Simulation summary

Within DFT-r2SCAN, SrMgCuGe2 (I-4m2, tetragonal) is found to have a C11 of 118 GPa, a C12 of 33.6 GPa, a C13 of 35.2 GPa, a C33 of 123 GPa, a C44 of 53.1 GPa and a C66 of 38.2 GPa. Within r2SCAN+rVV10, C14H18Cu2N2O14 (P-1, triclinic) is found to have a C44 of 18.6 GPa, a C55 of 27.3 GPa, a C66 of 28.7 GPa, a C14 of 16.4 GPa, a C15 of 16.5 GPa and a C16 of 21.8 GPa. Within DFT-r2SCAN, Zr2NiPt (Amm2, orthorhombic) is found to have a C44 of 20.2 GPa, a C55 of 83.7 GPa and a C66 of 82.5 GPa. BaLa2Te4 (Pnma, orthorhombic) was studied in r2SCAN+rVV10, where its C44 equals 25.4 GPa, its C55 equals 17.7 GPa and its C66 equals 22.5 GPa. Within DFT-r2SCAN, Sr3Al2Si4 (C2/m, monoclinic) is found to have a C44 of 39.3 GPa, a C55 of 40.3 GPa, a C66 of 51.1 GPa, a C15 of 3.1 GPa, a C25 of -6.1 GPa and a C35 of -2.7 GPa. Au14ZnSn (P4/mmm, tetragonal) was studied in DFT-r2SCAN, where its C11 equals 165 GPa, its C12 equals 129 GPa, its C13 equals 135 GPa, its C33 equals 155 GPa, its C44 equals 16.6 GPa and its C66 equals 6.0 GPa. Within DFT-r2SCAN, SrMnIrSi2 (I-4m2, tetragonal) is found to have a C11 of 176 GPa, a C12 of 28.9 GPa, a C13 of 58.2 GPa, a C33 of 130 GPa, a C44 of 88.9 GPa and a C66 of 75.2 GPa. MgRu2Ge2 (P4/mbm, tetragonal) was studied in DFT-r2SCAN, where its C11 equals 230 GPa, its C12 equals 194 GPa, its C13 equals 92.0 GPa, its C33 equals 370 GPa, its C44 equals 68.0 GPa and its C66 equals 54.8 GPa. BaNiCo2F8 (P-1, triclinic) was studied in r2SCAN+U, where its C11 equals 79.3 GPa, its C12 equals 46.5 GPa, its C13 equals 49.5 GPa, its C22 equals 92.7 GPa, its C23 equals 48.2 GPa and its C33 equals 91.6 GPa. Within DFT-r2SCAN, W13Mo3 (Amm2, orthorhombic) is found to have a C11 of 545 GPa, a C12 of 194 GPa, a C13 of 195 GPa, a C22 of 513 GPa, a C23 of 226 GPa and a C33 of 513 GPa. LiCuVO4 (Imma) was studied in DFT-r2SCAN, where its C44 equals 45.2 GPa, its C55 equals 57.1 GPa and its C66 equals 59.0 GPa. Ti3PN (Cmcm, orthorhombic) was studied in DFT-r2SCAN, where its C44 equals 126 GPa, its C55 equals 148 GPa and its C66 equals 162 GPa. La4Sb2PSe (P2/m, monoclinic) was studied in r2SCAN+rVV10, where its C11 equals 115 GPa, its C12 equals 35.3 GPa, its C13 equals 50.1 GPa, its C22 equals 114 GPa, its C23 equals 49.7 GPa and its C33 equals 98.8 GPa. Cs (P63/mmc) was studied in DFT-r2SCAN, where its C11 equals 2.4 GPa, its C12 equals 2.0 GPa, its C13 equals 1.0 GPa, its C33 equals 3.4 GPa and its C44 equals 0.5 GPa. LiEu2Fe2N3 (C2/c, monoclinic) was studied in DFT-r2SCAN, where its C46 equals -16.9 GPa. AgCoTeO6 (Cc, monoclinic) was studied in r2SCAN+U, where its C46 equals 2.9 GPa. Within r2SCAN+rVV10, TaNb2Te6 (C2/m, monoclinic) is found to have a C44 of 32.7 GPa, a C55 of 21.1 GPa, a C66 of 33.5 GPa, a C15 of 2.1 GPa, a C25 of 6.5 GPa and a C35 of 23.6 GPa. Ho2Te3 (diholmium tritelluride) (Fddd, orthorhombic) was studied in r2SCAN+rVV10, where its C44 equals 20.4 GPa, its C55 equals 30.3 GPa and its C66 equals 21.1 GPa. GeTeSe (P1) was studied in r2SCAN+rVV10, where its C45 equals -1.1 GPa, its C46 equals -0.4 GPa and its C56 equals 3.5 GPa. Within r2SCAN+U, CaFeGe2O6 (C2/c, monoclinic) is found to have a C11 of 205 GPa, a C12 of 80.1 GPa, a C13 of 75.4 GPa, a C22 of 139 GPa, a C23 of 67.7 GPa and a C33 of 214 GPa. Y2AgTe (Cmcm) was studied in r2SCAN+rVV10, where its C11 equals 99.8 GPa, its C12 equals 31.5 GPa, its C13 equals 70.7 GPa, its C22 equals 117 GPa, its C23 equals 50.3 GPa and its C33 equals 94.8 GPa. Cs2AgTaS4 (Fddd, orthorhombic) was studied in r2SCAN+rVV10, where its C11 equals 62.8 GPa, its C12 equals 13.0 GPa, its C13 equals 7.8 GPa, its C22 equals 25.4 GPa, its C23 equals 12.3 GPa and its C33 equals 26.5 GPa. Within DFT-r2SCAN, LaMg2Ga4 (Immm) is found to have a C11 of 139 GPa, a C12 of 24.0 GPa, a C13 of 34.1 GPa, a C22 of 103 GPa, a C23 of 31.0 GPa and a C33 of 139 GPa. Cu2MnO5 (P-1, triclinic) was studied in r2SCAN+U, where its C45 equals -6.1 GPa, its C46 equals 5.1 GPa and its C56 equals 6.2 GPa.